Simulation summary

| Compound | Space group | System | Method | Remark | Result |
|---|---|---|---|---|---|
| Mo2CoNiSi2 | R3m | - | PET-OMat-S (machine-learned potential) | - | formation energy -0.1 eV/atom |
| FeB | Cmcm | Co substituting for Fe, 1 in 12 | DFT (LDA) | doubtful: it includes the strain energy of another functional's geometry | ΔE_sub 0.2 eV |
| trigonal Ag5In3 | P3m1 | - | DFT-r2SCAN | - | DOS within ~0.4 eV of EF 0.317 states/eV per atom |
| monoclinic In5NP2As2 | Cm | (0 1 0) facet, 6.1 Å thin film | DFT-r2SCAN | - | ionization potential 5.3 eV |